Calculated properties

compound, space group, method, remark, result
Sc2AlB6, Pbam, r2SCAN, -, Al-site Vzz -1.35 ×10²¹ V/m²; Al quadrupolar asymmetry parameter ηQ 0.23; absolute value of eQV_zz/h at the aluminum nucleus 4.80 MHz; highest Al NQR frequency 1.43 MHz
YNb2Ru2, I4/mmm, r2SCAN, -, E_f -0.27 eV atom⁻¹
argyrodite Cu₈SiS₆, -, r2SCAN + spin-orbit coupling, -, VB spin splitting 27 meV; spin-splitting parameter α of the valence band 0.39 eV Å; conduction-band spin splitting Δc 0.00 meV
CuCoTi₆, I4/mmm, r2SCAN, -, elastic modulus c11 196 GPa; elastic modulus c12 92.3 GPa; elastic modulus c13 107 GPa; elastic modulus c33 153 GPa; elastic modulus c44 84.5 GPa; elastic modulus c66 73.6 GPa
Pr3ReO8, P21/c, r2SCAN, -, elastic modulus c44 67.9 GPa; elastic modulus c55 44.9 GPa; elastic modulus c66 62.4 GPa; elastic modulus c15 21.9 GPa; elastic modulus c25 3.7 GPa; elastic modulus c35 -0.6 GPa
SnIn₄ZrMg₂, I4/mmm, r2SCAN, -, "unscreened Drude plasma energy 5.42 eV; minimum principal-axis bare plasma energy ħω_p,min 4.97 eV; lowest-energy plasmon 12.46 eV; localized surface plasmon resonance quality factor −ε1/ε2 at 633 nm 0.40; percentage of solar radiation absorbed by an opaque slab 28 %; daylight transmission at 10 nm thickness 12 %"
C12H15N3S2, Cc, r2SCAN+rVV10, -, rate of change of the band gap with pressure -16.1 meV/GPa; theoretical hydrostatic deformation potential of the gap (dE_g/dlnV) 0.19 eV; theoretical direct-gap volume deformation potential aV 0.10 eV; incompressibility K 11.6 GPa
Zn₉Fe₄Zr₁₁, Cmmm, r2SCAN, -, N_4d(EF) of Zr in states/(eV·Zr atom) 0.70; N_3d(EF) of Fe in states/(eV·Fe atom) 0.41; N_3d(EF) of Zn in states/(eV·Zn atom) 0.012
HfZrGa2, I41md, r2SCAN, -, Hf 5d orbital occupancy per atom 3.0; normalized first moment of the occupied Hf 5d projected density of states about EF -1.71 eV; Zr 4d orbital occupancy per atom 3.0; normalized first moment of the occupied Zr 4d projected density of states about EF -1.61 eV; Ga 4s orbital occupancy per atom 1.0; normalized first moment of the occupied Ga 4s projected density of states about EF -6.78 eV
GaPtLa₄, P2₁/m, r2SCAN, -, Ga-site Vzz -3.00 ×10²¹ V/m²; Ga quadrupolar asymmetry parameter ηQ 0.13; absolute value of eQV_zz/h at the gallium nucleus 12.4 MHz; highest Ga NQR frequency 6.22 MHz
SnIn₂Ir₃Y₃, Amm2, r2SCAN, -, interband contribution to ε2 at 3 eV 16; interband contribution to ε2 at 5 eV 9.0
HgRb₂CsH₅, I4/mcm, r2SCAN, -, mean Bader basin volume V_Bader of Cs 39.6 Å³; mean Bader basin volume V_Bader of Rb 29.8 Å³; mean Bader basin volume V_Bader of Hg 30.2 Å³; mean Bader basin volume V_Bader of H 14.4 Å³
Li₄GeV₂SiO₁₀, P4̄m2, r2SCAN+U shifted to the HSE06 gap, -, real part of the refractive index at 589 nm with the electric field perpendicular to c 1.79; index of refraction along c at a wavelength of 589 nm 1.91
Pt₉Sc₂Sb, P4/mmm, r2SCAN, -, E_f -0.82 eV atom⁻¹
Tm2(C2O4)3·6H2O, P-1, r2SCAN+rVV10 shifted to the HSE06 gap, 4f levels left out, direct absorption onset at α = 1 μm⁻¹ 5.31 eV; theoretical optical absorption onset relative to Eg 0.10 eV; direct absorption onset at α = 10 μm⁻¹ 6.33 eV; direct-transition absorption coefficient α(589 nm) 0.00 per μm; η_max of an ideal 0.5 μm thick solar cell (direct transitions only) 0.0 %
Pd₄RhV₅, P4/mmm, r2SCAN, -, V 3d orbital occupancy per atom 3.8; normalized first moment of the occupied V 3d projected density of states about EF -1.66 eV; Rh 4d orbital occupancy per atom 8.2; normalized first moment of the occupied Rh 4d projected density of states about EF -3.26 eV; Pd 4d orbital occupancy per atom 9.2; normalized first moment of the occupied Pd 4d projected density of states about EF -3.82 eV
AlIn₂Pd₂, P3̄m1, r2SCAN, -, (ρλ)_max (worst transport axis) 18.5 ×10⁻¹⁶ Ω m²
TiSbS2, R-3m, r2SCAN, -, "unscreened Drude plasma energy 5.47 eV; minimum principal-axis bare plasma energy ħω_p,min 4.14 eV; lowest-energy plasmon 7.64 eV; localized surface plasmon resonance quality factor −ε1/ε2 at 633 nm 0.49; percentage of solar radiation absorbed by an opaque slab 39 %; daylight transmission at 10 nm thickness 43 %"
Mg3In2Sn2, C2/m, r2SCAN, -, mean Bader basin volume V_Bader of Mg 8.0 Å³; mean Bader basin volume V_Bader of In 33.7 Å³; mean Bader basin volume V_Bader of Sn 43.8 Å³
Li3Mn2PuSe6, C2/m, r2SCAN, -, density of states at the Fermi energy including spin-orbit interaction 0.40 per eV per atom
RbBiSiS4, P21/c, r2SCAN+rVV10, -, bulk modulus B 24 GPa
GaZn₃Au₈Ca₂, C222, r2SCAN, -, cell volume per atom 18.3 A^3/atom
RhLaCa₃, C2/m, r2SCAN, -, interband contribution to ε2 at 0.5 eV 55; interband contribution to ε2 at 0.75 eV 46; interband contribution to ε2 at 1 eV 31; interband contribution to ε2 at 1.25 eV 22; interband contribution to ε2 at 1.5 eV 14; interband contribution to ε2 at 2 eV 8.1
monazite-type lanthanum chromate(V), -, HSE06, -, theoretical electronic band gap 2.30 eV
CeS₂Br₂, C2/m, r2SCAN+rVV10, -, elastic modulus c46 -0.7 GPa
C₁₃H₁₅F₅OZn, P1̄, r2SCAN+rVV10, -, nearest-neighbour H–C distance 1.09 angstrom; nearest-neighbour C–F distance 1.33 angstrom; first-neighbor distance r(C–C) 1.38 angstrom; nearest-neighbour C–O distance 1.43 angstrom; nearest-neighbour Zn–C distance 1.92 angstrom
PtNa₂RbF₈, P2/m, r2SCAN, -, cell volume per atom 15.9 A^3/atom
C₁₀H₆ClNO, P2₁/c, r2SCAN+rVV10, -, average electron effective mass 20.00 m₀
ReNiSrO₆, C2, r2SCAN+U, -, cell volume per atom 13.3 A^3/atom
SnY₄GeN₂, P6̄m2, r2SCAN, -, E_f -1.29 eV atom⁻¹
Li₃Cr₂C₂O₁₄P₂, P1, r2SCAN+U, -, hole effective mass at 10° from [101̄] 6.1 m₀; hole effective mass at 10° from the normal to the ac plane 16 m₀; hole effective mass at 25° from [101] 37 m₀
Ni8Zn, I4/mmm, r2SCAN, -, magnetic moment 0.52 Bohr magnetons per atom